Calculated properties

Within DFT (r2SCAN), Ti₈PdCu₃ (space group P4/mmm) is found to have an interband ε2 (0.5 eV) of 66, an interband ε2 (0.75 eV) of 50, an interband ε2 (1 eV) of 34, an interband ε2 (1.25 eV) of 33, an interband ε2 (1.5 eV) of 32 and an interband ε2 (2 eV) of 31.
Within DFT (r2SCAN), BaCaAu₂P₂ (space group P3̄m1) is found to have an interband ε2 (3 eV) of 13 and an interband ε2 (5 eV) of 8.0.
La2Cu3InAl4 (space group P-4m2) was studied in DFT (r2SCAN), where its interband ε2 (3 eV) equals 12 and its interband ε2 (5 eV) equals 9.5.
Y₃Al₂Ge₄ (space group P1̄) was studied in DFT (r2SCAN), where its interband ε2 (0.5 eV) equals 56, its interband ε2 (0.75 eV) equals 40, its interband ε2 (1 eV) equals 34, its interband ε2 (1.25 eV) equals 31, its interband ε2 (1.5 eV) equals 26 and its interband ε2 (2 eV) equals 26.
Within DFT (r2SCAN), Ca₂Au₃In₄Si₂ (space group Cmmm) is found to have an interband ε2 (3 eV) of 14 and an interband ε2 (5 eV) of 4.4.
Within r2SCAN+rVV10, AuIrTe4 (space group P2/m) is found to have an interband ε2 (0.5 eV) of 4.4, an interband ε2 (0.75 eV) of 12, an interband ε2 (1 eV) of 21, an interband ε2 (1.25 eV) of 26, an interband ε2 (1.5 eV) of 25 and an interband ε2 (2 eV) of 24.
SrLaPd₂P₂ (space group P6₃/mmc) was studied in DFT (r2SCAN), where its interband ε2 (0.5 eV) equals 9.4, its interband ε2 (0.75 eV) equals 19, its interband ε2 (1 eV) equals 8.0, its interband ε2 (1.25 eV) equals 7.0, its interband ε2 (1.5 eV) equals 6.5 and its interband ε2 (2 eV) equals 15.
Within DFT (r2SCAN), Y₃Pd₃Zn (space group Cmcm) is found to have an interband ε2 (3 eV) of 7.2 and an interband ε2 (5 eV) of 6.7.
Within DFT (r2SCAN), La₂NiSi (space group Amm2) is found to have an interband ε2 (0.5 eV) of 56, an interband ε2 (0.75 eV) of 48, an interband ε2 (1 eV) of 33, an interband ε2 (1.25 eV) of 28, an interband ε2 (1.5 eV) of 26 and an interband ε2 (2 eV) of 25.
Cs4KMg3F12 (space group Im-3m) was studied in DFT (r2SCAN), where its interband ε2 (3 eV) equals 0.00 and its interband ε2 (5 eV) equals 0.00.
Sc₂TiZn₃ (space group P4/mmm) was studied in DFT (r2SCAN), where its interband ε2 (0.5 eV) equals 35, its interband ε2 (0.75 eV) equals 15, its interband ε2 (1 eV) equals 16, its interband ε2 (1.25 eV) equals 20, its interband ε2 (1.5 eV) equals 21 and its interband ε2 (2 eV) equals 18.
CaIrZn (space group Imma) was studied in DFT (r2SCAN), where its interband ε2 (0.5 eV) equals 73, its interband ε2 (0.75 eV) equals 46, its interband ε2 (1 eV) equals 32, its interband ε2 (1.25 eV) equals 26, its interband ε2 (1.5 eV) equals 24 and its interband ε2 (2 eV) equals 16.
LaScS₂ (space group R3m) was studied in DFT (r2SCAN), where its interband ε2 (0.5 eV) equals 23, its interband ε2 (0.75 eV) equals 67, its interband ε2 (1 eV) equals 44, its interband ε2 (1.25 eV) equals 22, its interband ε2 (1.5 eV) equals 9.2 and its interband ε2 (2 eV) equals 3.7.
Cu₂Ag₃In₄ (space group C2/m) was studied in DFT (r2SCAN), where its interband ε2 (0.5 eV) equals 80, its interband ε2 (0.75 eV) equals 59, its interband ε2 (1 eV) equals 50, its interband ε2 (1.25 eV) equals 39, its interband ε2 (1.5 eV) equals 29 and its interband ε2 (2 eV) equals 17.
Within DFT (r2SCAN), Mg6Ag5Au (space group Cmmm) is found to have an interband ε2 (3 eV) of 3.5 and an interband ε2 (5 eV) of 2.7.
Within DFT (r2SCAN), TiCuIn (space group P63/mmc) is found to have an interband ε2 (0.5 eV) of 26, an interband ε2 (0.75 eV) of 31, an interband ε2 (1 eV) of 27, an interband ε2 (1.25 eV) of 25, an interband ε2 (1.5 eV) of 24 and an interband ε2 (2 eV) of 17.
Within DFT (r2SCAN), MgPtAu₂ (space group P4/mmm) is found to have an interband ε2 (0.5 eV) of 34, an interband ε2 (0.75 eV) of 42, an interband ε2 (1 eV) of 29, an interband ε2 (1.25 eV) of 32, an interband ε2 (1.5 eV) of 31 and an interband ε2 (2 eV) of 26.
Mg5ZrRh6 (space group Cmmm) was studied in DFT (r2SCAN), where its interband ε2 (0.5 eV) equals 64, its interband ε2 (0.75 eV) equals 41, its interband ε2 (1 eV) equals 23, its interband ε2 (1.25 eV) equals 15, its interband ε2 (1.5 eV) equals 16 and its interband ε2 (2 eV) equals 17.
BaAuAlSn₂ (space group I4mm) was studied in DFT (r2SCAN), where its interband ε2 (0.5 eV) equals 36, its interband ε2 (0.75 eV) equals 27, its interband ε2 (1 eV) equals 27, its interband ε2 (1.25 eV) equals 20, its interband ε2 (1.5 eV) equals 15 and its interband ε2 (2 eV) equals 17.
Zr2Ir2Al (space group Immm) was studied in DFT (r2SCAN), where its interband ε2 (0.5 eV) equals 39, its interband ε2 (0.75 eV) equals 52, its interband ε2 (1 eV) equals 34, its interband ε2 (1.25 eV) equals 28, its interband ε2 (1.5 eV) equals 21 and its interband ε2 (2 eV) equals 11.
ordered HgTe₀.₅S₀.₅ (space group R3m) was studied in r2SCAN+rVV10, where its interband ε2 (3 eV) equals 6.4 and its interband ε2 (5 eV) equals 9.8.
MgPtAuZn (space group F-43m) was studied in DFT (r2SCAN), where its interband ε2 (3 eV) equals 7.6 and its interband ε2 (5 eV) equals 4.2.
Sr₄MgIn (space group P4/mmm) was studied in DFT (r2SCAN), where its interband ε2 (3 eV) equals 5.2 and its interband ε2 (5 eV) equals 2.1.
PaRuZn₂ (space group P2₁/m) was studied in DFT (r2SCAN), where its interband ε2 (0.5 eV) equals 28, its interband ε2 (0.75 eV) equals 26, its interband ε2 (1 eV) equals 35, its interband ε2 (1.25 eV) equals 30, its interband ε2 (1.5 eV) equals 31 and its interband ε2 (2 eV) equals 27.
Within DFT (r2SCAN), HfRh₆SiP₃ (space group P6̄) is found to have an interband ε2 (0.5 eV) of 61, an interband ε2 (0.75 eV) of 31, an interband ε2 (1 eV) of 26, an interband ε2 (1.25 eV) of 24, an interband ε2 (1.5 eV) of 20 and an interband ε2 (2 eV) of 22.
Within r2SCAN+rVV10, Ni₂SnTe₂ (space group P6₃/mmc) is found to have an interband ε2 (0.5 eV) of 59, an interband ε2 (0.75 eV) of 51, an interband ε2 (1 eV) of 30, an interband ε2 (1.25 eV) of 22, an interband ε2 (1.5 eV) of 25 and an interband ε2 (2 eV) of 14.
Within DFT (r2SCAN), Ag5Ga4Sn (space group C2/m) is found to have an interband ε2 (0.5 eV) of 176, an interband ε2 (0.75 eV) of 123, an interband ε2 (1 eV) of 78, an interband ε2 (1.25 eV) of 52, an interband ε2 (1.5 eV) of 36 and an interband ε2 (2 eV) of 17.
YMg₃Zn (space group P2₁/m) was studied in DFT (r2SCAN), where its interband ε2 (0.5 eV) equals 98, its interband ε2 (0.75 eV) equals 56, its interband ε2 (1 eV) equals 36, its interband ε2 (1.25 eV) equals 24, its interband ε2 (1.5 eV) equals 21 and its interband ε2 (2 eV) equals 18.
Ba5Mg4Zn (space group P4/mmm) was studied in DFT (r2SCAN), where its interband ε2 (0.5 eV) equals 42, its interband ε2 (0.75 eV) equals 35, its interband ε2 (1 eV) equals 20, its interband ε2 (1.25 eV) equals 10, its interband ε2 (1.5 eV) equals 9.2 and its interband ε2 (2 eV) equals 13.
Within DFT (r2SCAN), Ti₈C₃ON₄ (space group R3̄m) is found to have an interband ε2 (0.5 eV) of 64, an interband ε2 (0.75 eV) of 46, an interband ε2 (1 eV) of 27, an interband ε2 (1.25 eV) of 12, an interband ε2 (1.5 eV) of 9.6 and an interband ε2 (2 eV) of 5.9.
Within DFT (r2SCAN), Sr₃Mg₄Ga₄ (space group Immm) is found to have an interband ε2 (3 eV) of 9.5 and an interband ε2 (5 eV) of 4.1.
Within DFT (r2SCAN), Ba₂CuGa₃Al₄ (space group P4̄m2) is found to have an interband ε2 (0.5 eV) of 56, an interband ε2 (0.75 eV) of 38, an interband ε2 (1 eV) of 25, an interband ε2 (1.25 eV) of 20, an interband ε2 (1.5 eV) of 22 and an interband ε2 (2 eV) of 25.